Calculated properties

When the reaction In (second layer) + Si (top layer) → In (top layer) + Si (second layer) (direct exchange between the top two layers; the two bonded atoms swap places directly, with no adatom or vacancy to help) on bare Si(001)-(2×1) surface, biaxial strain −3.0% (2.22 nm² surface cell) is calculated with rev-vdW-DF2//r²SCAN+rVV10 (remark: not checked against measurements; the surface rearranged as it relaxed), the reaction energy is -0.87 eV. We ran RPBE//rev-vdW-DF2 on the reaction Ta(NH3)(Cp)* → Ta(Cp)* + NH3* on N-terminated ε-TaN(10-11) (remark: this method puts whole depositions too far uphill) and found that its reaction energy (each species adsorbed separately) is -1.21 eV. When the reaction AlH(CH3)2* → AlH(CH3)* + CH3* on Al-terminated θ-CuAl2(001) precovered with 1.1 iPr-amd per nm² (1.83 nm² cell, iPr-amd: N,N'-diisopropylacetamidinate) is calculated with r²SCAN+rVV10//rev-vdW-DF2 (remark: this method puts whole depositions too far uphill), the reaction energy (each species adsorbed separately) is 0.02 eV. We ran r²SCAN+rVV10//rev-vdW-DF2 on SiF3CH3_ads → SiF2CH3_ads + F_ads on silicon-terminated Mo5Si3(110) (remark: not checked against measurements) and found that its reaction energy (each species adsorbed separately) is -0.18 eV. When the reaction Si-O + H2S → Si-SH + H-O of one molecule with one Si-O bond in HfSiO4 glass (at a typical Si–O–Si linkage of 138°, breaking bond 1.62 Å, target Si bonded to 4 O, leaving O to 2 Si) is calculated with r²SCAN on r²SCAN+rVV10 geometries (remark: the same calculation in r2SCAN+rVV10 missed its lab check on reaction energies; a learned potential made the glass; other bonds change too; the search is unsure in glasses with a metal), the reaction energy (from the free gas and the empty glass, negative if favourable) is 1.28 eV. When the reaction Cl* + SiH3* → SiH3Cl (ligand's removal by a reducing agent's fragment; following SiH3Cl → SiH3* + Cl*; the grafted Si is bonded to three Cu of the surface) on bare Cu(111) (0.88 nm² cell) is calculated with rev-vdW-DF2//r²SCAN+rVV10 (remark: not checked against measurements), the reaction energy (to the separated products) is 0.84 eV, the reaction energy (to the adsorbed products, before desorption) is 0.54 eV and the desorption energy of the gaseous product is 0.30 eV. We ran r²SCAN+rVV10//rev-vdW-DF2 on the reaction H2* + I* → HI* + H* on Si-terminated ZrSi2(021) (axes c < a < b) (remark: not checked against measurements) and found that its reaction energy (each species adsorbed separately) is 1.05 eV. When the reaction Si-H* + SiH2(NMe2)2 → Si-SiH2(NMe2)* + HNMe2 (ligand exchange on a hydrogen-ended surface) on H-terminated Si(100)-(2×1) with one H per dimer atom (1.18 nm² supercell) is calculated with HSE06-D3(BJ)//r²SCAN+rVV10 (remark: not checked against measurements; the by-product is still bonded), the reaction energy (from the separated reactants to the adsorbed products, before desorption) is 0.23 eV.